Simulation summary

Q: What does PET-MAD-S 1.6 (machine-learned potential) give for CdPbBi2 (P-4m2) (remark: doubtful: it relaxed to a cell whose proportions differ from the given one's by over 8%)?
A: The minimum optical phonon frequency ω_min at the Γ point (imaginary modes negative) is 17.77 cm-1.

Q: What does DFT-LDA give for SnSi5 (P3m1)?
A: The minimum optical phonon frequency ω_min at the Γ point (imaginary modes negative) is 65.83 cm-1.

Q: What does rigid-ion Morse (force field) give for ordered Ba0.5Sr0.5TiO3 (Amm2) (under biaxial strain of +1.2% in the (001) plane) (remark: doubtful)?
A: The minimum optical phonon frequency ω_min at the Γ point (imaginary modes negative) is 110.0 cm-1.

Task: estimate the PET-OMAD-S (machine-learned potential) result for KNaZn2F6 (Fm-3m).
Answer: minimum optical phonon frequency ω_min at the Γ point (imaginary modes negative) -101.5 cm-1